{"formula": "Ge-H oxidation of GeH(GeH3)F-H (Ge cluster model) by CH3COOOH(aq)", "case": "stepwise oxidative pathway, 1 M etchant, 3 added explicit waters", "xc": "PBE0-D3(BJ)/SMD//B3LYP-D4", "remark": "this method missed its lab check; B3LYP-D4 and ωB97M-V disagree, so the saddle may be misplaced; ωB97M-V's barriers for Ge and SiGe are far above those from measured etch rates", "Gibbs free energy barrier at 25 °C (largest rise from the reactants or any preceding minimum) [kJ/mol]": 105.5, "log10 k (Eyring, per bond, k in s⁻¹, 25 °C, 1 M etchant)": -5.7}
{"formula": "isolated system of one neutral helium atom and one neutral zinc atom", "case": "lowest state found, E(AB) − E(A) − E(B)", "xc": "scalar-relativistic r2SCAN", "remark": "not checked against measurements", "potential energy of interaction with the atoms 2 Å apart [eV]": 0.625, "potential energy of interaction with the atoms 2.2 Å apart [eV]": 0.381, "potential energy of interaction with the atoms 2.4 Å apart [eV]": 0.231, "potential energy of interaction with the atoms 2.6 Å apart [eV]": 0.140, "potential energy of interaction with the atoms 2.8 Å apart [eV]": 0.085, "potential energy of interaction with the atoms 3 Å apart [eV]": 0.052}
{"formula": "zinc(II) oxide", "case": "point defect Ni(Zn), charge +1, spin 3/2, about C3v symmetry, nucleus: O with 4 Zn at 1.96 to 2.00 Å, 3.22 Å from the atom with the most spin", "xc": "HSE06", "isotropic ¹⁷O hyperfine constant A_iso [MHz]": 0.89, "anisotropic ¹⁷O hyperfine coupling constant b (A∥ = a + 2b) [MHz]": -0.17, "nuclear quadrupole coupling constant of ¹⁷O [MHz]": 0.18, "asymmetry parameter of the electric-field-gradient (EFG) tensor": 0.00, "net spin within the atom's Voronoi cell [electrons]": -0.002, "Np↑ − Np↓ in the atom's PAW sphere [electrons]": -0.002}
{"formula": "substitutional N at the O site in a-InGaZnO with In:Ga:Zn = 1:4:1", "case": "on a threefold-coordinated O site with Ga (1.81, 1.87 Å) and Zn (1.94 Å) neighbors in the pristine host", "xc": "HSE06 (relaxed in HSE06)", "remark": "a learned potential made the glass; not checked against measurements, and a related check on crystals missed; one site in one model", "correlation energy U [eV]": 0.13}
{"formula": "amorphous Al2O3 film surface with an areal OH density of 7.2/nm²", "case": "MoO2Cl2 adsorbed on a full inhibitor layer of CF3COOH (bound by CF3COOH + OH* → C2O2F3* + H2O; 3.6 per nm²), 1.11 nm² supercell", "xc": "optB88-vdW//r2SCAN+rVV10", "remark": "not checked against measurements; one patch of a glass that a learned potential made; the slab has a lower form", "ΔE_ads for the molecularly adsorbed state (negative = stable) [eV]": -0.81}
{"formula": "monoclinic hafnium dioxide", "case": "point defect As(O), charge 0, spin 1/2, on the O site with 3 Hf at a mean 2.08 Å, about C1 symmetry, nucleus: O with 3 Hf at 2.07 to 2.21 Å, 2.59 Å from the atom with the most spin", "xc": "PBEsol on HSE06 geometries", "remark": "this charge is never the stable one", "isotropic ¹⁷O hyperfine constant A_iso [MHz]": -15.3, "anisotropic ¹⁷O hyperfine coupling constant b (A∥ = a + 2b) [MHz]": -7.76, "net spin within the atom's Voronoi cell [electrons]": 0.052}
{"formula": "reaction tmm* + O* → CH2C(CH)CH2* + OH* on Ru(10-11)", "case": "tmm: trimethylenemethane", "xc": "r2SCAN+rVV10//rev-vdW-DF2", "remark": "not checked against measurements", "reaction energy with each species adsorbed separately [eV]": 0.40}
{"formula": "orthorhombic HfNiP", "sg": "Pnma", "case": "r2SCAN cell and atomic positions, with c > a > b", "xc": "PBEsol", "ballistic conductance per unit area across the (001) plane [×10¹⁵ S/m²]": 0.344, "ballistic conductance per unit area across the (100) plane [×10¹⁵ S/m²]": 0.437, "ballistic conductance per unit area across the (010) plane [×10¹⁵ S/m²]": 0.292, "ballistic conductance per unit area across the (110) plane [×10¹⁵ S/m²]": 0.334, "ballistic conductance per unit area across the (101) plane [×10¹⁵ S/m²]": 0.412, "ballistic conductance per unit area across the (011) plane [×10¹⁵ S/m²]": 0.309}
{"formula": "Cl atom transfer from adsorbed Al(CH3O)Cl to the Al-terminated Al3Ta(110) surface, leaving Al(CH3O)*", "xc": "optB88-vdW//rev-vdW-DF2", "remark": "this method puts whole depositions too far uphill", "reaction energy with each species adsorbed separately [eV]": 0.77}
{"formula": "beta-gallia", "sg": "C2/m", "case": "point defect Fe(i), defect charge +1, spin moment 3 μB, concentration 1·10²⁰ cm⁻³, neglecting scattering by free electrons and holes", "xc": "HSE06 (partly with r2SCAN force constants) + T-matrix and Boltzmann transport", "remark": "the same calculation in r2SCAN missed its lab check on dopants that give free carriers; the defect's scattering is probably a little low; leaves out scattering by the defect's spin or reorientation; rough, as an atom is too loosely held to be harmonic", "average rate of phonon scattering by defects at 1.5 THz [ns⁻¹]": 100, "average rate of phonon scattering by defects at 2 THz [ns⁻¹]": 25, "average rate of phonon scattering by defects at 3 THz [ns⁻¹]": 98, "average rate of phonon scattering by defects at 4 THz [ns⁻¹]": 88, "average rate of phonon scattering by defects at 6 THz [ns⁻¹]": 98}
{"formula": "hydroxylated m-ZrO2(-111) surface (4.5 bridging OH/nm²)", "case": "reaction C4H12NSi* + H2O → C4H13NOSi + H* at a full inhibitor layer of bis(dimethylamino)dimethylsilane (bound by SiMe2(NMe2)2 + H* → SiC4H12N* + C2H7N; 2.3 per nm²), cell footprint 1.33 nm², gas pressure set to 10 Pa", "xc": "transition-state theory on optB88-vdW//r2SCAN+rVV10", "remark": "r2SCAN+rVV10 missed its lab check on layers' densities and losses; a higher saddle may lie on the way; with estimated vibrations", "log10 of the site-normalized net reaction rate in s⁻¹ at 150 °C, with competing channels neglected": -6.3, "log10 of the site-normalized net reaction rate in s⁻¹ at 250 °C, with competing channels neglected": -4.5, "log10 of the site-normalized net reaction rate in s⁻¹ at 350 °C, with competing channels neglected": -3.7, "log10 of the site-normalized net reaction rate in s⁻¹ at 450 °C, with competing channels neglected": -3.1}
{"formula": "bare Ru(0001) versus amorphous TiO2 with 4.1 OH per nm²", "case": "initial uptake of bis(ethylcyclopentadienyl)ruthenium after the inhibitor 3-hexyne (100 Pa; a layer with a one-molecule gap in each cell wherever it stays), precursor at 10 Pa", "xc": "transition-state theory on optB88-vdW//r2SCAN+rVV10 (no better than guessing on published processes)", "remark": "r2SCAN+rVV10 missed its lab check on sticking probabilities; first steps on ideal surfaces, not a film's selectivity; one patch of a glass that a learned potential made; the limits are for a further step that takes 1 s or no time; this approach missed its lab check on selectivity; uptake on Ru(0001) is rough; uptake on TiO2 is rough", "lower bound on log10(r_uptake on Ru(0001) / r_uptake on TiO2) at 150 °C": -5.5, "upper bound for the uptake rate on Ru(0001) relative to that on TiO2, as log10, at 150 °C": 5.9}
{"formula": "tetragonal (P42/nmc) ZrO2 with Sc on 6.25% of the cation sites and compensating vacancies on 1.56% of the O sites", "case": "clamped to the polar phase's (111) plane at 0% biaxial strain, in its own lowest orientation, one quasi-random Zr30Sc2O63 cell", "xc": "r2SCAN+rVV10", "remark": "not checked against measurements", "minimum pseudocubic lattice parameter [angstrom]": 5.081, "intermediate pseudocubic lattice parameter [angstrom]": 5.085, "longest cell edge in the pseudocubic setting [angstrom]": 5.189}
{"formula": "a-In–Ga–Zn–O with cation ratio In:Ga:Zn = 3:1:1", "case": "O atom (bonded to 2 In and 1 Zn at 1.94 to 2.14 Å), non-defective cell, melt-quench realization 1", "xc": "r2SCAN", "remark": "such values missed their lab check; a learned potential made the glass", "oxygen-17 quadrupolar coupling C_Q [MHz]": -4.99, "EFG tensor asymmetry": 0.82}
{"formula": "unsupported 12-cation-layer Hf0.5Zr0.5O2 (100) slab cleaved from the tetragonal P42/nmc phase", "case": "indexed with a = 3.6 Å, b = 3.6 Å, c = 5.2 Å, alternating Hf/Zr layers, no adsorbates", "xc": "r2SCAN+rVV10", "remark": "not checked against measurements; it may have no barrier to the lower form; only metastable", "average bond length of 3-fold coordinated O at the surface with the lower vacuum level [angstrom]": 2.15, "⟨q_Bader⟩ of O bound to 3 cations at the lower-E_vac surface [e]": -1.32}
{"formula": "reaction Co(EtCp)* → Co* + (EtCp)* on Co(0001)", "xc": "optB88-vdW//rev-vdW-DF2", "remark": "the same calculation in rev-vdW-DF2 missed its lab check; the saddle has no imaginary mode on a rigid slab", "reaction barrier measured from the adsorbed reactant [eV]": 0.76}